HSE06 gives a neutral Mg<sub>Au</sub> center (site 4 of 5) in intermetallic MgAu<sub>14</sub>Al (P4/mmm, tetragonal) (32-atom cell, μ<sub>i</sub> = μ<sub>i</sub>(pure element)) (remark: doubtful: it includes the strain energy of another functional's geometry) an energy of formation of -0.87 eV.
r²SCAN gives intermetallic La<sub>6</sub>IrSn<sub>2</sub> (10-10) (P-62m, hexagonal) (22.0 Å slab) a vacuum work function of 2.52 eV.
LDA predicts that a neutral Vac<sub>Zn</sub> center in magnesium cadmium zinc oxide MgCdZn<sub>2</sub>O<sub>4</sub> (Pmm2, orthorhombic) (32-atom cell, μ<sub>i</sub> = μ<sub>i</sub>(pure element)) (remark: doubtful: it includes the strain energy of another functional's geometry) has an energy of formation of 6.10 eV.
r²SCAN predicts that BaSr2CaSb2O (I4mm) has a mean atomic volume of 31.4 Å³/atom.
optPBE-vdW gives the (100) face of cadmium zinc oxide CdZnO<sub>2</sub> (Pna2<sub>1</sub>, orthorhombic) (5.9 Å slab) (remark: doubtful: it includes the strain energy of another functional's geometry) a surface energy γ of 0.94 J/m2.
MACE-MPA-0 (machine-learned potential) predicts that a Mn<sub>Cu</sub> center in intermetallic UCu<sub>4</sub>Al<sub>8</sub> (I4/mmm, tetragonal) (sublattice concentration 1/8) has a substitution energy E<sub>sub</sub> of -0.30 eV.
PBEsol predicts that intermetallic CrFe<sub>2</sub>Ni<sub>5</sub> (I4/mmm, tetragonal) (remark: doubtful) has a lattice constant a of 4.925 Å, a lattice constant c of 7.087 Å, a density of 8.832 g/cm³, a mean nearest-neighbor separation of 2.462 Å and an average bond length from Fe to its 12 closest atoms of 2.477 Å.
LDA gives the cadmium tin oxide CdSnO<sub>3</sub> (R3c, rhombohedral) a theoretical energy gap of 0.80 eV. Experiment gives CdSnO3 (perovskite) a band gap of 3.0 eV.
r2SCAN+rVV10 predicts that the nickel niobium sulfide NiNb<sub>2</sub>S<sub>6</sub> (C2/m, monoclinic) has a near-Fermi-level density of states (DOS, window half-width ≈ 0.4 eV) of 0.156 states/eV per atom.
r2SCAN+SOC gives Au2InAlTe4 (I-42m) a mean atomic volume of 31.5 Å³/atom.
r²SCAN predicts that Zn substituting for Ga (site 1 of 3) in Ca2Pt3InGa4 (C222) (1 in 12) has a near-Fermi-level density of states (DOS, window half-width ≈ 0.4 eV) of 0.421 states/eV per atom.
HSE06 gives intermetallic Sc<sub>3</sub>Zr<sub>2</sub>Co<sub>2</sub> (001) (C2/m, monoclinic) (22.3 Å slab) a theoretical energy gap of 0.00 eV.
PBEsol predicts that the barium niobium oxide Ba<sub>2</sub>Nb<sub>2</sub>O<sub>7</sub> (Cmc2<sub>1</sub>, orthorhombic) (remark: doubtful: it relaxed to a cell whose proportions differ from the given one's by over 8%) has a theoretical largest energy gap near the Fermi level of 2.679 eV and a theoretical energy separation between the highest filled and lowest empty states of 2.679 eV.
DD-r2SCANH predicts that a neutral Vac<sub>La</sub> center in CaLaPTe (R3m, rhombohedral) (28-atom simulation cell) (remark: doubtful: differences from other cells or methods may come from unequal k-meshes, smearings or other settings) has a largest atomic spin magnetic moment of 0.301 μB.
r²SCAN gives SnAt<sub>2</sub> (P6<sub>3</sub>mc, hexagonal) (remark: doubtful: it includes the strain energy of another functional's geometry) a ΔE<sub>f</sub> of -0.67 eV/atom.
LDA predicts that the (110) face of strontium nickel silicide SrNiSi (P2<sub>1</sub>3, cubic) (8.8 Å slab) has a vacuum work function of 1.85 eV.
DD-r2SCANH predicts that a neutral Se<sub>Ag</sub> center in SrScAgSSe<sub>2</sub> (Cmcm, orthorhombic) (36-atom simulation cell) has a theoretical largest energy gap near the Fermi level of 0.943 eV, a net spin magnetisation per cell of 1 μB and a largest atomic spin magnetic moment of 0.212 μB.
LDA+U gives SiO<sub>2</sub> (P1, triclinic) a theoretical largest energy gap near the Fermi level of 6.492 eV and a theoretical energy separation between the highest filled and lowest empty states of 6.492 eV. As measured, SiO2 (amorphous, fused silica) has a band gap of 9.0 eV (298 K).
LDA gives an Al<sub>Zn</sub> center (site 2 of 2) in intermetallic Hf<sub>2</sub>Zn<sub>3</sub>Ga (Fmmm, orthorhombic) (sublattice concentration 1/18) (remark: doubtful: it includes the strain energy of another functional's geometry) a substitution energy E<sub>sub</sub> of -0.26 eV.
HSE06 gives a Mo<sub>Mn</sub> center in ytterbium manganese antimonide YbMnSb<sub>2</sub> (P4/nmm, tetragonal) (sublattice concentration 1/8) (remark: doubtful: the pseudopotential, basis or grid may have caused an error; 4f moments left out) a net spin magnetisation per cell of 4.75 μB and a largest atomic spin magnetic moment of 4.251 μB.
PET-OMat-S (machine-learned potential) gives TiNb3C2N2 (I4/mmm) an elastic tensor component C<sub>44</sub> of 106.3 GPa, a Poisson's ratio (Hill) of 0.287, a polycrystalline P-wave velocity of 8.123 km/s, a polycrystalline shear wave velocity of 4.436 km/s and a Θ<sub>D</sub> (elastic) of 663.6 K.
PBEsol gives Ta2WGe3Si3 (C2) a Θ<sub>D</sub> (elastic) of 482.4 K.
HSE06 gives a neutral Pt<sub>Au</sub> center in intermetallic PtAu<sub>2</sub> (I4/mmm, tetragonal) (27-atom simulation cell) a near-Fermi-level density of states (DOS, window half-width ≈ 0.4 eV) of 0.327 states/eV per atom.
r²SCAN predicts that Ca<sub>4</sub>Cu<sub>6</sub>AlInSn<sub>8</sub> (I-42m, tetragonal) has a mean atomic volume of 22.0 Å³/atom.
LDA gives a (100) film of calcium bismuth fluoride CaBi<sub>2</sub>F<sub>8</sub> (thickness ≈ 8 Å, indices referred to the ordered cell, H substituted for the outermost F) an electron affinity of 3.03 eV.
SOGGA predicts that a neutral Vac<sub>Si</sub> center (site 2 of 3) in zirconium platinum nickel silicide Zr<sub>2</sub>Pt<sub>3</sub>NiSi<sub>4</sub> (P-4m2, tetragonal) (40-atom cell, μ<sub>i</sub> = μ<sub>i</sub>(pure element)) (remark: doubtful: it includes the strain energy of another functional's geometry) has an energy of formation of 2.49 eV.
r2SCAN+D3(BJ)+SOC gives RhAsSe (P2<sub>1</sub>3, cubic) a ΔE<sub>f</sub> of -0.69 eV/atom.
r2SCAN+rVV10 predicts that the indium gallium arsenide InGa<sub>2</sub>As<sub>3</sub> (C222<sub>1</sub>, orthorhombic) has a theoretical largest energy gap near the Fermi level of 0.623 eV and a theoretical energy separation between the highest filled and lowest empty states of 0.623 eV.
optB88-vdW predicts that a neutral Vac<sub>La</sub> center in LaHCl<sub>2</sub> (P6<sub>3</sub>/mmc, hexagonal) (32-atom cell, μ<sub>i</sub> = μ<sub>i</sub>(pure element)) has an energy of formation of 8.73 eV.
HSE06 gives the (100) surface of LaNiAgSi2 (P4/nmm) (4.2 Å film) (remark: doubtful: it includes the strain energy of another functional's geometry) a surface energy γ of 1.37 J/m2.
HISS gives the (010) surface of CsK2Br3 (Immm) (10.3 Å film) a theoretical minimum direct energy gap of 5.869 eV.
r²SCAN predicts that intermetallic NiAuIn<sub>4</sub> (P4/mmm, tetragonal) has a lattice constant a of 4.450 Å and a lattice constant c of 6.504 Å.